When monoclinic ordered Ta0.5Nb0.5Al3 (space group C2) is calculated with GGA-PBE, the DOS within ~0.4 eV of E_F is 0.161 states/eV per atom.
We ran GGA-PBE on B2 ZnAu (at 10 GPa) and found that its DOS within ~0.2 eV of E_F is 0.224 states/eV per atom and its mean magnitude of the group velocity on the Fermi surface is 15.40 10⁵ m/s.
We ran PET-OMat-S+D3(BJ) (machine-learned potential) on demicheleite-(Cl) (bismuth sulfochloride) (uniaxial [001] strain of +1.5%) and found that its E_strained − E_unstrained is 0.187 meV/atom and its stress along the uniaxial loading direction (positive for tension) is 0.140 GPa.
When cubic titanium dibromide (space group Fm-3m) is calculated with r²SCAN, the Voigt–Reuss–Hill shear modulus is 18.18 GPa, the modulus of elasticity (Hill average) is 48.38 GPa, the largest on-site spin moment is 1.484 Bohr magnetons, the Poisson's ratio (Hill) is 0.331, the longitudinal sound velocity v_l (polycrystalline) is 3.947 km/s and the S-wave velocity of the polycrystalline material is 1.985 km/s.
When rhombohedral GeBiGaTe4 (space group R3m) (+2% (0001) biaxial strain, out-of-plane dimension fixed) is calculated with rev-vdW-DF2, the E_strained − E_unstrained is 6.111 meV/atom and the mean in-plane stress (negative in compression) is 1.660 GPa.
When trigonal GeSSe (space group P3m1) (uniaxial [11-20] strain of +2%) is calculated with PBE+D3(BJ), the average transverse strain is -0.700 %.
We ran DFT-LDA on HfVTaN3 (space group P3m1) and found that its volume per atom is 9.9 Å^3/atom.
We ran r²SCAN+D3(BJ) on cubic zinc indium selenide (space group Fd-3m) (remark: doubtful: it includes the strain energy of another functional's geometry) and found that its E_f is -0.70 eV per atom.